Within r²SCAN, Ba2AgC (P1) is found to have a calculated electronic band gap of 0.00 eV.
Within r2SCAN+U+rVV10, CaMnAl2O6 (C2/m) is found to have a maximum on-site magnetic moment of 2.63 μB, a magnetization of 0.00 T and an energy of the lowest non-ferromagnetic order relative to the ferromagnetic state of -1 meV per magnetic atom.
Within r²SCAN, Pd9Te (P4/nmm) is found to have a cell volume per atom of 15.6 Å³ per atom.
YMnFeO4 (P2/m) was studied in r²SCAN, where its bulk elastic modulus equals 152 GPa.